Formula & Symmetry & Theory & r2SCAN electronic dielectric constant \\
\hline
CaCu2S2 & P-3m1 & r²SCAN & 7.39 \\